Computed values

- La₂TiRuO₆ (#123): DFT-LDA (remark: doubtful: it includes the strain energy of another functional's geometry) E_form -3.00 eV per atom
- Mn3Fe5 (Cmm2): DFT-LDA (remark: doubtful: it includes the strain energy of another functional's geometry) E_form 0.07 eV per atom